DFT results

## AgC2N2H4S in P-1, neutral missing sulfur atom (VS), simulation box of 60 atoms
HISS results
calculated widest gap near the Fermi level: 5.007 eV
calculated gap between filled and empty levels: 5.007 eV

## Al5As5InSb in Pm
PET-MAD-S 1.6 (machine-learned potential) results
longitudinal speed of sound in a polycrystal: 5.080 km/s
transverse speed of sound in a polycrystal: 2.874 km/s
elastic Debye temperature: 326.2 K